DFT-PBE predicts that ZrNbTi2O8 in C222 (+1.6% biaxial strain in the (010) plane) (remark: doubtful: the average over energy may be far from the value at the Fermi level itself, and can even change the other way) has an electronic density of states near the Fermi level (within about 0.4 eV) of 0.351 states/eV per atom.